DFT results

PtSTe [P3m1] by DFT (LDA) -> electronic DOS in a window of about ±0.4 eV centered on the Fermi energy 0.286 states/eV per atom
TaNb [Pm-3m] by r²SCAN+rVV10 -> electronic DOS in a window of about ±0.4 eV centered on the Fermi energy 1.315 states/eV per atom
GaInSe₃ [R32], zinc atom occupying a gallium lattice site (ZnGa), 1/6 substitution by DFT-PBEsol -> electronic DOS in a window of about ±0.4 eV centered on the Fermi energy 0.445 states/eV per atom
NNbTa [P3m1] by DFT-PBEsol -> electronic DOS in a window of about ±0.4 eV centered on the Fermi energy 0.420 states/eV per atom